Computed values

We ran r²SCAN+D4 on the (100) surface of Li2CdSiS4 [I-4] (14.0 Å film) and found that its surface energy is 0.69 J/m2.

When the (100) surface of Ca2ZrO4 [Pbam] (11.4 Å film) is calculated with rigid-ion Morse (force field), the surface energy is 1.61 J/m2.